We ran rev-vdW-DF2 on tetragonal CuSn3O4 (P4mm, no. 99) and found that its mean atomic volume is 16.7 Å^3/atom.

We ran PBE+D3(BJ) on a sheet of 1T-TiSe2 (number of layers: 4) and found that its mean nearest-neighbor separation is 2.542 Å, its distance between the outermost atomic planes is 20.86 Å and its average spacing between adjacent layers is 5.908 Å.

We ran DFT-PBEsol on orthorhombic CrVO4 (Cmcm) and found that its maximum local spin moment is 2.237 μ_B. Experimentally, it has an ordered moment of 2.1 μB (for Cr, 4.2 K).

When a rhombohedral InGaZnO4(11-20) slab (R3m, no. 160) (6.6 Å thick film) is calculated with DFT-PBEsol, the CBM depth below vacuum is 4.79 eV.

We ran DFT-PBEsol on tetragonal Ti2Mo2CN (I-4m2, no. 119) and found that its electronic DOS in a window of about ±0.4 eV centered on the Fermi energy is 0.711 states/eV per atom.

When a C-on-N substitution (next to 3 Si) in rhombohedral Ge3Si3N8 (R3, no. 146) (sublattice concentration 1/16) is calculated with DFT-PBEsol, the a-axis lattice constant is 9.465 Å, the cell length c is 5.717 Å, the ⟨d⟩ from the doped site to its 3 NNs is 1.865 Å and the volumetric strain based on volume per atom is 1.159 %.

We ran DFT-PBEsol on a trigonal InGaAlN3(11-20) slab (P3m1, no. 156) (9.8 Å thick film) and found that its ionization energy is 5.38 eV.

When Hg substituting for Al in rock-salt AlAs (Fm-3m) (1 in 16) is calculated with optB88-vdW, the electronic DOS in a window of about ±0.4 eV centered on the Fermi energy is 0.409 states/eV per atom.

When a monoclinic WGeSi(100) slab (C2/m, no. 12) (8.3 Å thick film) is calculated with DFT-PBE, the calculated VBM–CBM gap is 0.00 eV.

We ran DFT-PBE on a hexagonal W2GeSi(11-20) slab (P-6m2, no. 187) (9.4 Å thick film) and found that its work function Φ is 4.39 eV.

We ran DFT-PBEsol on a Se-on-S substitution (next to 3 Cd and 1 Hg) in trigonal Cd2Hg4S3Te3 (P3m1, no. 156) (sublattice concentration 1/9) and found that its substitution energy E_sub is -0.04 eV.

When rhombohedral GeSb2Te4 (R3m, no. 160) is calculated with rev-vdW-DF2, the calculated VBM–CBM gap is 0.23 eV.

When an orthorhombic Al3As2Sb(010) slab (Imm2, no. 44) (18.6 Å thick film) is calculated with revTPSS, the calculated VBM–CBM gap is 0.52 eV.

We ran DFT-PBE on a tetragonal PdNiGaAl(110) slab (P4mm, no. 99) (4.2 Å thick film) (remark: doubtful: it includes the strain energy of another functional's geometry) and found that its surface formation energy is 1.26 J m⁻².

When tetragonal AgInTe2 (P-4m2, no. 115) is calculated with DFT-PBEsol, the arithmetic mean of the Voigt and Reuss shear moduli is 13.64 GPa, the Young's modulus (Voigt–Reuss–Hill average) is 37.14 GPa, the elastic stiffness c11 is 65.15 GPa, the elastic stiffness c12 is 29.71 GPa, the elastic stiffness c13 is 39.04 GPa and the elastic stiffness c33 is 56.16 GPa.

When a hexagonal Cu3Ga(0001) slab (P63/mmc, no. 194) (4.3 Å thick film) is calculated with DFT (r2SCAN) (remark: doubtful), the electronic DOS in a window of about ±0.2 eV centered on the Fermi energy is 0.262 states/eV per atom.

We ran PET-OMat-S (machine-learned potential) on a Bi-on-Si substitution (site 4 of 4) in trigonal TiSiC2 (P3m1, no. 156) (sublattice concentration 1/12) and found that its substitution energy E_sub is 3.06 eV.

We ran DFT-PBEsol on trigonal Ga3AsSb2 (P3m1, no. 156) (remark: doubtful) and found that its electronic DOS in a window of about ±0.4 eV centered on the Fermi energy is 0.046 states/eV per atom.

We ran DFT-PBE on Zn on a lattice site in cubic Ag (Fm-3m, no. 225) (sublattice concentration 1/27) and found that its a-axis lattice constant is 4.141 Å, its ⟨d⟩ from the doped site to its 12 NNs is 2.903 Å and its volumetric strain based on volume per atom is -0.674 %.

When an orthorhombic ZrGeSi(010) slab (Fdd2, no. 43) (6.8 Å thick film) is calculated with optB88-vdW, the work function Φ is 3.51 eV.

When a sheet of HfTeS is calculated with HSEsol, the CBM depth below vacuum is 4.78 eV.

We ran DFT (r2SCAN) on a tetragonal Ti2Ag(001) slab (I4/mmm, no. 139) (17.8 Å thick film) and found that its work function Φ is 3.93 eV.

We ran DFT (r2SCAN) on monoclinic Ca10ZnCdO12 (C2/m, no. 12) and found that its mean atomic volume is 13.5 Å^3/atom.

When a monoclinic In3PAs2(100) slab (C2, no. 5) (12.6 Å thick film) is calculated with SCAN (remark: doubtful: it includes the strain energy of another functional's geometry), the surface formation energy is 0.63 J m⁻².

When an orthorhombic CoPt2Ni(110) slab (Pmmm, no. 47) (4.3 Å thick film) is calculated with SevenNet-0 (machine-learned potential), the surface formation energy is 1.60 J m⁻².

When a neutral O interstitial in MgO (Fm-3m) (54-atom cell, Mg-rich) is calculated with DFT-PBE, the formation enthalpy is 8.06 eV.

When a sheet of hexagonal InS (P63/mmc, no. 194) (number of layers: 3) is calculated with r2SCAN+D3(BJ), the conduction-band effective mass is 0.22 m_e.

When monoclinic CoAl7 (C2/m, no. 12) is calculated with PET-OMat-S (machine-learned potential), the mean atomic volume is 15.1 Å^3/atom.

When an As-on-S substitution in tetragonal Cd2SSe (P4/mmm, no. 123) (25% As substitution) is calculated with DFT-PBEsol, the a-axis lattice constant is 3.929 Å, the cell length c is 5.532 Å, the ⟨d⟩ from the doped site to its 6 NNs is 2.793 Å and the volumetric strain based on volume per atom is 1.267 %.

We ran DFT-PBEsol on the (110) surface of L10 CoNi (P4/mmm) (3.4 Å film) and found that its net magnetization is 1.31 μB per atom.

We ran hybrid DFT (HSE06) on monoclinic Ge3Si7 (Cm, no. 8) and found that its calculated largest energy gap near the Fermi level is 1.091 eV and its calculated energy of the lowest unoccupied state relative to the highest occupied state is 1.091 eV. As measured, Si0.7Ge0.3 (alloy, amorphous) has an optical gap of 1.55 eV (film, hydrogenated (a-Si1-xGex:H), glow discharge).

When an orthorhombic IrCo2Al(010) slab (Immm, no. 71) (4.1 Å thick film) is calculated with DFT-PBE, the electronic DOS in a window of about ±0.2 eV centered on the Fermi energy is 1.014 states/eV per atom, the spin polarization ratio near the Fermi energy is -32.82 % and the maximum local spin moment is 1.527 μ_B.